Formula & Case & Theory & Remark & Lowest optical phonon wavenumber at Γ [cm-1] \\
\hline
solid Fe2(C4H14NSi2)4 (C4H14NSi2 has SMILES C[SiH](C)[N-][SiH](C)C) & molecular crystal, space group P$\bar{1}$, Z = 1 in the primitive cell & rev-vdW-DF2 & the crystal's bond lengths may be wrong, to judge by measurements & 34 \\